At the PBE0-D3(BJ)//ωB97X-D3(BJ) level, V(NH2)2⁻ formation by electron attachment to gas-phase VO(NH2)2 with loss of a neutral oxygen atom (remark: not checked against measurements; a ground state's spin is unsure) shows a minimum energy thermochemically required for the reaction at 0 K of 6.03 eV. At the B2GP-PLYP-D3(BJ)//ωB97X-D3(BJ) level, the gas-phase dissociative ionization e⁻ + HfMeF2 → HfMeF⁺ + F + 2 e⁻ (remark: not checked against measurements) shows a minimum energy thermochemically required for the reaction at 0 K of 13.73 eV. At the B2GP-PLYP-D3(BJ)//ωB97X-D3(BJ) level, the gas-phase dissociative electron attachment e⁻ + tBuSH → tBu⁻ + SH (parent molecule: tert-butanethiol) (remark: not checked against measurements) shows a minimum energy thermochemically required for the reaction at 0 K of 3.10 eV. According to ωB97M-V//ωB97X-D3(BJ), the production of OCH3⁻ plus CHF2 by dissociative attachment of a free electron to vapor-phase CHF2OCH3 (parent molecule: difluoromethyl methyl ether) (remark: not checked against measurements) has a minimum energy thermochemically required for the reaction at 0 K of 2.82 eV. According to r²SCAN-D4//ωB97X-D3(BJ), the gas-phase ion-pair formation e⁻ + Ru(EtCp)(CO) → Ru(CO)⁺ + EtCp⁻ + e⁻ (remark: not checked against measurements) has a minimum energy thermochemically required for the reaction at 0 K of 9.74 eV. According to PBE0-D3(BJ)//ωB97X-D3(BJ), the gas-phase dissociative ionization e⁻ + VOF3 → VF3 + O⁺ + 2 e⁻ (remark: not checked against measurements) has a minimum energy thermochemically required for the reaction at 0 K of 19.13 eV. At the PBE0-D3(BJ)//ωB97X-D3(BJ) level, the gas-phase dissociative electron attachment e⁻ + SiMeBr → SiBr + CH3⁻ (remark: not checked against measurements) shows a minimum energy thermochemically required for the reaction at 0 K of 3.08 eV. At the B2GP-PLYP-D3(BJ)//ωB97X-D3(BJ) level, the gas-phase dissociative ionization e⁻ + CoOBr2 → CoOBr⁺ (rearranged) + Br + 2 e⁻ (remark: not checked against measurements) shows a minimum energy thermochemically required for the reaction at 0 K of 10.94 eV. According to r²SCAN-D4//ωB97X-D3(BJ), the reaction SiH3(CF3)(g) + e⁻ → SiH2(CF3)(g) + H⁻(g) (remark: not checked against measurements) has a minimum energy thermochemically required for the reaction at 0 K of 3.08 eV. At the B2GP-PLYP-D3(BJ)//ωB97X-D3(BJ) level, NCO⁻ formation by electron attachment to gas-phase HNCO with loss of a neutral hydrogen atom (parent molecule: isocyanic acid) (remark: not checked against measurements) shows a minimum energy thermochemically required for the reaction at 0 K of 1.13 eV. At the CCSD(T)//ωB97X-D3(BJ) level, the electron-induced cleavage of a free W(CO)(PH3) molecule into neutral W(PH3), the CO⁺ fragment ion and 2 outgoing electrons (remark: not checked against measurements; a ground state's spin is unsure) shows a minimum energy thermochemically required for the reaction at 0 K of 15.58 eV. At the CCSD(T)//ωB97X-D3(BJ) level, CF3CHCF3⁻ formation by electron attachment to gas-phase CF3CH2CF3 with loss of a neutral hydrogen atom (parent molecule: 1,1,1,3,3,3-hexafluoropropane) (remark: not checked against measurements) shows a minimum energy thermochemically required for the reaction at 0 K of 1.94 eV. According to PBE0-D3(BJ)//ωB97X-D3(BJ), the gas-phase dissociative electron attachment e⁻ + Co(acac) → Co + acac⁻ (acac: acetylacetonato) (remark: not checked against measurements) has a minimum energy thermochemically required for the reaction at 0 K of 0.98 eV. At the B2GP-PLYP-D3(BJ)//ωB97X-D3(BJ) level, the gas-phase ion-pair formation e⁻ + VO(OMe) → V(OMe)⁺ + O⁻ + e⁻ (remark: not checked against measurements) shows a minimum energy thermochemically required for the reaction at 0 K of 11.66 eV. At the CCSD(T)//ωB97X-D3(BJ) level, the reaction BHBr(g) + e⁻ → BBr(g) + H⁻(g) (remark: not checked against measurements) shows a minimum energy thermochemically required for the reaction at 0 K of 1.94 eV. At the r²SCAN-D4//ωB97X-D3(BJ) level, the gas-phase dissociative ionization e⁻ + BMe(NMe2) → BMe + NMe2⁺ + 2 e⁻ (remark: not checked against measurements; a ground state's spin is unsure; the ion is taken intact, though it has a lower isomer) shows a minimum energy thermochemically required for the reaction at 0 K of 12.94 eV. According to ωB97M-V//ωB97X-D3(BJ), the electron-induced cleavage of a free GaH(OH2) molecule into neutral GaH, the H2O⁺ fragment ion and 2 outgoing electrons (remark: not checked against measurements) has a minimum energy thermochemically required for the reaction at 0 K of 12.73 eV. At the r²SCAN-D4//ωB97X-D3(BJ) level, the gas-phase dissociative ionization e⁻ + CuH(dmap) → CuH + dmap⁺ (rearranged) + 2 e⁻ (dmap: 1-dimethylamino-2-propoxo) (remark: not checked against measurements) shows a minimum energy thermochemically required for the reaction at 0 K of 7.93 eV. At the CCSD(T)//ωB97X-D3(BJ) level, the gas-phase dissociative ionization e⁻ + GaMeCl2 → GaMeCl + Cl⁺ + 2 e⁻ (remark: not checked against measurements) shows a minimum energy thermochemically required for the reaction at 0 K of 17.31 eV. At the B2GP-PLYP-D3(BJ)//ωB97X-D3(BJ) level, the gas-phase dissociative electron attachment e⁻ + ZrH2Cl → ZrHCl⁻ + H (remark: not checked against measurements; a structure keeps a stray imaginary mode) shows a minimum energy thermochemically required for the reaction at 0 K of 2.02 eV. At the CCSD(T)//ωB97X-D3(BJ) level, the gas-phase ion-pair formation e⁻ + SeI2 → SeI⁺ + I⁻ + e⁻ (remark: not checked against measurements) shows a minimum energy thermochemically required for the reaction at 0 K of 7.29 eV. According to PBE0-D3(BJ)//ωB97X-D3(BJ), the gas-phase dissociative ionization e⁻ + Mo(NtBu)2Cl2 → Mo(NtBu)2Cl⁺ + Cl + 2 e⁻ (remark: not checked against measurements) has a minimum energy thermochemically required for the reaction at 0 K of 11.44 eV. According to ωB97M-V//ωB97X-D3(BJ), electron-impact ion-pair formation of Sc⁺ and H⁻ from gas-phase ScH (remark: not checked against measurements; a ground state's spin is unsure; spin-contaminated) has a minimum energy thermochemically required for the reaction at 0 K of 7.99 eV. According to ωB97M-V//ωB97X-D3(BJ), the gas-phase dissociative electron attachment e⁻ + MgH(OEt) → Mg(OEt) + H⁻ (remark: not checked against measurements) has a minimum energy thermochemically required for the reaction at 0 K of 2.33 eV. At the r²SCAN-D4//ωB97X-D3(BJ) level, the gas-phase dissociative electron attachment e⁻ + SbO2Cl → SbOCl⁻ + O (remark: not checked against measurements) shows a minimum energy thermochemically required for the reaction at 0 K of 0.35 eV. According to ωB97M-V//ωB97X-D3(BJ), the gas-phase dissociative ionization e⁻ + GeMe2(NH2) → GeMe2⁺ + NH2 + 2 e⁻ (remark: not checked against measurements) has a minimum energy thermochemically required for the reaction at 0 K of 10.31 eV. At the CCSD(T)//ωB97X-D3(BJ) level, the gas-phase dissociative ionization e⁻ + SnMe2(OMe) → SnMe2 + OCH3⁺ (rearranged) + 2 e⁻ (remark: not checked against measurements) shows a minimum energy thermochemically required for the reaction at 0 K of 9.43 eV. According to r²SCAN-D4//ωB97X-D3(BJ), the electron-induced dipolar dissociation of gaseous ZrF3(NH2) into ZrF3⁺ and NH2⁻ (remark: not checked against measurements) has a minimum energy thermochemically required for the reaction at 0 K of 11.51 eV. At the PBE0-D3(BJ)//ωB97X-D3(BJ) level, Cl atom loss on electron ionization of gaseous SbOCl3 leaving a rearranged SbOCl2⁺ cation and 2 free electrons (remark: not checked against measurements) shows a minimum energy thermochemically required for the reaction at 0 K of 11.91 eV. According to r²SCAN-D4//ωB97X-D3(BJ), the gas-phase dissociative electron attachment e⁻ + SiHMe → SiH + CH3⁻ (remark: not checked against measurements) has a minimum energy thermochemically required for the reaction at 0 K of 3.03 eV. At the B2GP-PLYP-D3(BJ)//ωB97X-D3(BJ) level, the gas-phase dissociative ionization e⁻ + OsI4 → OsI3 + I⁺ + 2 e⁻ (remark: not checked against measurements; includes a large, rough spin-orbit shift) shows a minimum energy thermochemically required for the reaction at 0 K of 12.91 eV. At the B2GP-PLYP-D3(BJ)//ωB97X-D3(BJ) level, the electron-induced dipolar dissociation of gaseous ZrF3Cl into F⁻ and ZrF2Cl⁺ (remark: not checked against measurements) shows a minimum energy thermochemically required for the reaction at 0 K of 11.21 eV.